Computed values

An added S atom (bonded to 2 Al at 2.21 to 2.43 Å and 2 In at 2.46 to 2.47 Å; 0.3 Å into the amorphous Al2O3 from the interface) at an O vacancy with added S (charge 0; 0.3 Å into the amorphous Al2O3 from the interface) in a stack of a-Al2O3 on a-InGaZnO4 was studied in r2SCAN ΔSCF on HSE06 geometries (remark: atoms' shifts narrowly missed their lab check; one small model of the interface; includes a wider rearrangement of the stack), where its core-level S 2p3/2 binding energy (on a scale that puts the mean O 1s line of the amorphous Al2O3 at 531 eV, calibrated to one measured line of each element) equals 161.88 eV.